At the r2SCAN level, Ca<sub>2</sub>ScAg<sub>4</sub>Ge<sub>3</sub> (P-4m2) shows a D(E) averaged from about 0.4 eV below to about 0.4 eV above E<sub>F</sub> of 0.409 states/eV per atom. According to PBEsol, a silicon-for-aluminum substitution in Ta<sub>2</sub>AlC MAX phase (on 1 of 8 sublattice sites) has a D(E) averaged from about 0.4 eV below to about 0.4 eV above E<sub>F</sub> of 0.331 states/eV per atom.